First-principles data

At the DFT-PBE level, ScPO4 [I-4] (+2.4% biaxial strain in the (001) plane) (remark: doubtful) shows a hole mass (harmonic mean over directions) of 2.004 m_e.